GaN (wurtzite, compensated vacancies, cation sites 4.17% vacant, N sites 4.17% vacant), Ga46N46 supercell, cell relaxed to zero stress, no domain walls
functional: DFT (PBEsol)
C11: 293 GPa
C12: 109 GPa
C13: 78 GPa
C33: 310 GPa
C44: 73 GPa

gas-phase dissociative electron attachment e⁻ + B(allyl)Cl2 → B(allyl)Cl + Cl⁻
functional: PBE0-D3(BJ)//ωB97X-D3(BJ)
remark: not checked against measurements
thermochemical threshold at 0 K: 0.81 eV

an isolated pair of neutral Cs and Hf atoms, lowest electronic state found
functional: scalar-relativistic r2SCAN
energy separation of the two lowest-lying electronic configurations found at an internuclear distance of 2.2 Å: 0.44 eV
energy separation of the two lowest-lying electronic configurations found at an internuclear distance of 2.4 Å: 0.29 eV
energy separation of the two lowest-lying electronic configurations found at an internuclear distance of 2.6 Å: 0.23 eV
energy separation of the two lowest-lying electronic configurations found at an internuclear distance of 2.8 Å: 0.23 eV
energy separation of the two lowest-lying electronic configurations found at an internuclear distance of 3 Å: 0.25 eV

amorphous InGaZnO4 of low density (4.75 g/cm³), O atom (bonded to 2 Ga and 1 Zn; 2.39 Å from the defect) at an O vacancy (charge +2; the missing O was bonded to 1 In and 2 Ga; nearest metals Ga at 1.9 Å, Ga at 2.0 Å, In at 2.4 Å, Ga at 3.3 Å and Ga at 3.5 Å)
functional: HSE06 on r2SCAN geometries
remark: such values missed their lab check; a learned potential made the glass; the sign means little, as η is near 1
C_Q(¹⁷O): -5.00 MHz

H3O⁺-assisted hydrolysis of Si(CH3)2(OH)–CH3 (a cluster mimicking low-k organosilica) at the Si–C bond in water, 3 additional explicit water molecules, 1 M etchant, dissociative pathway
functional: ωB97M-V/SMD//B3LYP-D4
remark: this method missed its lab check; the change with temperature is unreliable; probably too high, as the hydronium must stay beside the bond
overall free-energy barrier ΔG‡ (80 °C, largest climb from the reactants or any earlier minimum): 169.8 kJ/mol
lg(k/s⁻¹) per bond from Eyring theory at 80 °C and c(etchant) = 1 mol/L: -12.2
overall free-energy barrier ΔG‡ (160 °C, largest climb from the reactants or any earlier minimum): 184.8 kJ/mol
lg(k/s⁻¹) per bond from Eyring theory at 160 °C and c(etchant) = 1 mol/L: -9.3

disilicon dinitride oxide in Cmc2_1, No. 36, substitutional Fe impurity at the Si site, charge +1, spin 3/2, about C1 symmetry, nucleus: N with 2 Si at 1.76 to 1.77 Å and 1 Fe at 1.79 Å, 1.79 Å from the atom with the most spin
functional: hybrid DFT (HSE06)
remark: the ground state is unsure
¹⁴N isotropic hyperfine coupling constant: 0.79 MHz
b(¹⁴N) in A∥ = a + 2b: -4.88 MHz
¹⁴N quadrupole coupling constant e²qQ/h: 3.07 MHz
asymmetry parameter of the electric-field-gradient (EFG) tensor: 0.47
N↑ − N↓ in the atom's Voronoi cell: -0.186 electrons
site-projected net spin of s character (PAW sphere): -0.003 electrons

HZO in Pc, No. 7, substitutional Al impurity at the Hf site, polar orthorhombic phase, Hf and Zr in alternate (001) planes, charge 0, spin 1/2, about C1 symmetry, nucleus: O with 1 Hf at 2.02 Å and 2 Zr at 2.02 to 2.12 Å, 2.81 Å from the atom with the most spin
functional: hybrid DFT (HSE06)
remark: a lower, rearranged state exists
site-projected net spin of p character (PAW sphere): 0.013 electrons

free pair of neutral lutetium and iridium atoms, spin treatment: unrestricted, state: lowest found
functional: scalar-relativistic r2SCAN
net number of unpaired electrons at 1 Å: 0.00
net number of unpaired electrons at 1.1 Å: 0.00
net number of unpaired electrons at 1.2 Å: 0.00
net number of unpaired electrons at 1.5 Å: 0.00
net number of unpaired electrons at 1.6 Å: 0.00
net number of unpaired electrons at 1.8 Å: 0.00

the gas-phase reaction CH3CH2OH + Si(CH3)(OSiH3)3 → CH4 + Si(OSiH3)3(OCH2CH3), second reactant: a molecular model of a methyl; surface modeled: a low-k organosilicate
functional: transition-state theory with Eckart tunneling on ωB97M-V//ωB97X-D3(BJ)
remark: not checked against measurements
decadic logarithm of the fraction of reactive collisions in the infinite-pressure limit at 100 °C: -29.1
decadic logarithm of the fraction of reactive collisions in the infinite-pressure limit at 200 °C: -24.5
decadic logarithm of the fraction of reactive collisions in the infinite-pressure limit at 300 °C: -21.4
decadic logarithm of the fraction of reactive collisions in the infinite-pressure limit at 400 °C: -19.2

amorphous-phase In2O3, O atom (bonded to 4 In; 3.98 Å from the defect) at interstitial H (charge -1; as a hydroxyl; nearest metals In at 2.6 Å, In at 2.7 Å, In at 3.0 Å, In at 3.2 Å and In at 3.2 Å)
functional: DFT (r2SCAN)
remark: not checked against measurements; a learned potential made the glass; it may ionize in a larger cell; metals trap two of the electrons, and in HSE06 such forms are almost never as stable as charge +1; includes a lasting rearrangement of the glass; without the cell's charged background, about 0.2 eV higher per unit of positive charge; with the core hole its sign may differ
initial-state chemical shift of the O 1s binding energy from its mean in the defect-free film: 0.31 eV
initial-state O 1s core-level binding energy shift relative to the same atom in the defect-free structure: 0.09 eV

splitting of SiHOC(CH3)(CHC(CH3)(O))* on Rh(211) into co-product adsorbates acetylacetonate (acac*) and SiH*, acac: acetylacetonate
functional: harmonic transition-state theory on r2SCAN+rVV10//rev-vdW-DF2
remark: the same calculation in rev-vdW-DF2 missed its lab check on barriers; the slab's lower magnetic state isn't used
base-10 logarithm of the per-site reverse rate constant in s⁻¹ at 300 °C and unit coverages: 5.2

the aqueous cleavage of the Si-N bond of Si(NH2)2F-N(SiH3)2 (a cluster model of silicon nitride) by acid hydrolysis with H3O⁺, 3 further explicit waters, etchant at 1 mol/L, associative path
functional: PBE0-D3(BJ)/SMD//B3LYP-D4
remark: this method missed its lab check; probably overstates the barrier, as another protonated group would leave first; ωB97M-V's Si-N barriers are far below those from measured etch rates
overall free-energy barrier ΔG‡ (25 °C, largest climb from the reactants or any earlier minimum): 45.1 kJ/mol
lg(k/s⁻¹) per bond from Eyring theory at 25 °C and c(etchant) = 1 mol/L: 4.9

amorphous Al2O3 with 7.2 OH per nm², tetrakis(dimethylamido)hafnium adsorbed on a full inhibitor layer of bis(dimethylamino)dimethylsilane (bound by SiMe2(NMe2)2 + H* → SiC4H12N* + C2H7N; 1.8 per nm²), 1.11 nm² cell, gas at 10 Pa
functional: transition-state theory on optB88-vdW//r2SCAN+rVV10
remark: not checked against measurements; one patch of a glass that a learned potential made; the slab has a lower form; with estimated vibrations
log₁₀ of the equilibrium fractional surface coverage of the undissociated molecule at 250 °C, reactions excluded: -7.8

a shorted capacitor of tetragonal (P4mm) PbTiO3 (001) between Pt(001) electrodes, 17 cation planes thick, ending in PbO, fcc Pt strained to fit the film, abrupt single-domain model, with Sr in place of all the outermost cations at its top interface, at the bottom electrode
functional: TASK on r2SCAN+rVV10 geometries
remark: the same calculation in r2SCAN+rVV10 missed its lab check; carriers spilled into the film in r2SCAN+rVV10, so barriers and fields reflect a pinned band edge, not the interface; includes any change in the interface's bonding
change in electron Schottky barrier height on polarization reversal (P away from minus toward the electrode): 0.32 eV

tetragonal ZrO2:Ge (P42/nmc, Ge at 6.25% of cations), polar-phase (001) in-plane lattice, ε∥ = -2%, this phase in its lowest-energy epitaxial orientation, single quasirandom Zr30Ge2O64 supercell
functional: HSE06 on r2SCAN+rVV10 geometries
remark: the same calculation in r2SCAN+rVV10 missed its lab check
relative energy with respect to the ferroelectric Pca2_1 film: -21.0 meV per formula unit

free pair of neutral phosphorus and tungsten atoms, pair energy minus the sum of the isolated-atom energies, lowest state found
functional: scalar-relativistic ωB97M-V
remark: not checked against measurements; lacks spin-orbit coupling, which matters here
interatomic potential at 0.9 Å: 192.9 eV
interatomic potential at 1 Å: 120.9 eV
interatomic potential at 1.1 Å: 76.39 eV
interatomic potential at 1.2 Å: 48.56 eV
interatomic potential at 1.3 Å: 30.15 eV
interatomic potential at 1.4 Å: 18.05 eV

substitutional Ir at the Ti site 1.8 Å below the Si-terminated C54-TiSi2(111) surface, lattice parameters a < b < c
functional: RPBE on rescaled rev-vdW-DF2 geometries
remark: the same calculation in rev-vdW-DF2 missed its lab check on pure metals; the clean surface is partly reconstructed
Ir-for-Ti substitution energy vs. solid iridium and titanium: 0.75 eV
segregation energy relative to the equivalent site 4.7 Å below the surface (negative if this site is favored): -0.14 eV

reaction Ru(Me-amd)2* + H* → Ru(Me-amd)* + HMe-amd* on Al-terminated RuAl(100), HMe-amd: N,N'-dimethylacetamidine, Me-amd: N,N'-dimethylacetamidinate
functional: harmonic transition-state theory on r2SCAN+rVV10//rev-vdW-DF2
remark: the same calculation in rev-vdW-DF2 missed its lab check on barriers; only an estimate, as no saddle converged
log10 of the site-normalized forward rate constant in s⁻¹ at unit coverages, 200 °C: -8.2
log10 of the site-normalized forward rate constant in s⁻¹ at unit coverages, 300 °C: -4.3
log10 of the site-normalized forward rate constant in s⁻¹ at unit coverages, 400 °C: -1.6
base-10 logarithm of the per-site reverse rate constant in s⁻¹ at 300 °C and unit coverages: 3.1

an O vacancy holding one H in amorphous Ga-Zn oxide (Ga:Zn = 1:1), mean over sites
functional: HISS + transition-state theory with r2SCAN prefactors
remark: a learned potential made the glass; not checked against measurements
log₁₀ Γ (Γ in s⁻¹), minimum-barrier H hop between metal sites, charge +1, T = 100 °C: -13.4
log₁₀ Γ (Γ in s⁻¹), minimum-barrier H hop between metal sites, charge +1, T = 250 °C: -5.8
log₁₀ Γ (Γ in s⁻¹), minimum-barrier H hop between metal sites, charge +1, T = 400 °C: -1.5

atomic S adsorbed on hydroxylated monoclinic HfO2(-111), with 2.3 terminal OH and 2.3 bridging OH per nm², surface coverage 0.76 /nm²
functional: RPBE-D3//r2SCAN+rVV10
remark: not checked against measurements; a bond of the surface opens
adsorbate binding energy Eb (more negative = stronger binding): -1.96 eV

4H-SiC in P63mc, W on Si's site, on the quasi-cubic site of Si, net spin 1 μB at charge +1 and 2 μB at charge 0
functional: HISS
remark: such values missed their lab check
ΔE_rel at q = +1, initial geometry q = 0: 0.37 eV
Huang–Rhys S of the final charge state +1 after a vertical transition at the geometry of charge state 0: 5.3
effective phonon energy ħΩ in charge state +1, along the +1/0 configuration coordinate: 62 meV
ΔE_rel at q = 0, initial geometry q = +1: 0.36 eV
Huang–Rhys S of the final charge state 0 after a vertical transition at the geometry of charge state +1: 5.2
effective phonon energy ħΩ in charge state 0, along the +1/0 configuration coordinate: 60 meV

indium antimonide in F-43m, No. 216, (111) coherent twin boundary, twinned by rotation, not reflection, normal strain −3%, stress held constant and its work counted, boundary recurring every 36 Å
functional: DFT (r2SCAN)
remark: not checked against measurements
theoretical band-gap shrinkage: 0.035 eV
ΔE_VBM (E_VBM minus that of the perfect crystal): 0.034 eV
conduction band offset relative to the perfect crystal (positive upward): -0.001 eV

bare W(110) surface, ordered monolayer of the amine C4H11N (R-NH2 → RNH2*, R = butyl), molecular coverage 4.04 nm⁻², 2 per periodic cell
functional: r2SCAN+rVV10 on rev-vdW-DF2 geometries
remark: this kind of calculation missed its lab check; such changes were mostly too negative
work function shift ΔΦ on coating: -2.87 eV

clean silicon (001) 2×1 surface with SB steps of the rebonded type, reaction Si2H6(g) → Si2H5* + H* (dissociative adsorption) at two neighbouring rebonded atoms at a step's foot (bare Si and bare Si), 4.73 nm² slab cell
functional: r2SCAN+rVV10
remark: this method missed its lab check on barriers; the steps were kept buckled, though a level form with spins is lower in some methods
ETS − E(separated reactants): -0.53 eV

the gas-phase reaction Co(iPr-amd)2 → Co(iPr-amd)(CH3) + CH3CH(CH3)NCNCH(CH3)CH3, iPr-amd: N,N'-diisopropylacetamidinate
functional: optB88-vdW//PBE0-D3(BJ)
remark: the same calculation in ωB97M-V missed its lab check on main-group barriers; the saddle lies below the separated products; a bond opens before this saddle, over an unknown barrier
enthalpy of activation at 298 K for a single step: 200.7 kJ/mol

organosilicate glass (SiCOH) with CH2 as a quarter of its bridges (modelled as Si32C16O48H32), one NO molecule, at one cell's lowest site, centred 2.93 Å from the nearest atom of the undisturbed glass, closest contact N to O 2.76 Å, at rest
functional: r2SCAN+rVV10
remark: the glass is a bond-switching model; the search can miss sites where the gas takes an electron or reacts
highest harmonic eigenfrequency of the guest with the glass immobilised: 1980 cm^-1
2nd highest harmonic frequency of the guest (host atoms fixed): 180 cm^-1
3rd highest harmonic normal-mode frequency of the gas species with the glass network fixed: 100 cm^-1
harmonic wavenumber ν̃ of the 4th highest guest mode in a rigid glass matrix: 90 cm^-1
harmonic wavenumber ν̃ of the 5th highest guest mode in a rigid glass matrix: 50 cm^-1
harmonic wavenumber ν̃ of the 6th highest guest mode in a rigid glass matrix: 50 cm^-1

Sb in place of one Si atom 3.1 Å below the Ni-terminated δ-Ni2Si(100) surface, axes b < a < c
functional: r2SCAN+rVV10 on rescaled rev-vdW-DF2 geometries
remark: the same calculation in rev-vdW-DF2 missed its lab check on pure metals
segregation energy relative to the equivalent site 3.5 Å below the surface (negative if this site is favored): -0.01 eV

(0001) face of beta-Si3N4 carrying 6.0 NH2 and 6.0 NH groups per square nanometer, etch step (*N)2(*NH)Si(CH3) + HF(g) + H2O(g) → (*N)2(*NH)SiF + CH4(g) + H2O(g) (HF replacing CH3, with H2O as the proton's relay), periodic slab with a lateral area of 1.50 nm²
functional: transition-state theory on HSE06-D3(BJ)//r2SCAN+rVV10
remark: r2SCAN+rVV10 missed its lab check on barriers
log10 of the forward rate constant (s⁻¹) at 25 °C, starting from the adsorbed reactant: -21.1
log10 of the forward rate constant (s⁻¹) at 250 °C, starting from the adsorbed reactant: -6.8
log10 of the forward rate constant (s⁻¹) at 600 °C, starting from the adsorbed reactant: 0.9

clean Mo(110) surface, reaction Ru(EtCp)2 → C14H17Ru* + H* (by C-H scission; Ru(EtCp)2 = bis(ethylcyclopentadienyl)ruthenium) at a full inhibitor layer of 3-hexyne (bound by hexyne → C6H9* + ½ H2; 3.3 per nm²), less one molecule per cell,, lateral cell area: 1.54 nm²
functional: r2SCAN+rVV10
Bader partial charge on the reacting C atom in the transition-state structure: -0.27 e
Bader partial charge on the reacting H atom in the transition-state structure: -0.21 e

aqueous cleavage of the Si-O bond of C6H18O3Si3 (SMILES C[Si]1(C)O[Si](C)(C)[O:2][Si:1](C)(C)O1, between its mapped atoms) by acid hydrolysis with H3O⁺, explicit solvation by 3 further H2O, 1 mol dm⁻³ etchant, by an associative mechanism
functional: ωB97M-V/C-PCM//B3LYP-D4
remark: this method missed its lab check; the change with temperature is unreliable; probably too high, as the hydronium must stay beside the bond
lg(k/s⁻¹) per bond from Eyring theory at 80 °C and c(etchant) = 1 mol/L: -2.3
lg(k/s⁻¹) per bond from Eyring theory at 160 °C and c(etchant) = 1 mol/L: -1.2

Zn at the coincidence interface of Rh(111) with Ti-terminated TiN(111), one solute atom per 1.00 nm², matched at 16:13 surface cells, rotated by 13.9°, TiN strained by -0.4% and -0.4%
functional: DFT (PBEsol)
remark: not checked against measurements; an idealized interface, with no sites tried inside the TiN
segregation energy at the most stable site, relative to a substitutional site in bulk Rh (negative = favorable segregation): -0.16 eV

an isolated pair of neutral He and Se atoms, lowest electronic state found, positive if the Se end is positive
functional: scalar-relativistic r2SCAN
dipole moment at a separation of 2.2 Å: -0.44 D
dipole moment at a separation of 2.4 Å: -0.29 D
dipole moment at a separation of 2.6 Å: -0.19 D
dipole moment at a separation of 2.8 Å: -0.12 D